According to HISS, the (101) surface of RhNb₂ (space group I4/mcm) (6.0 Å film) has a computed bandgap energy of 0.0 eV. At the MS1 level, La2TaIr3Si4 (space group P-4m2) shows a mean density of states in a window of roughly ±0.4 eV centred on EF of 0.563 states/eV per atom.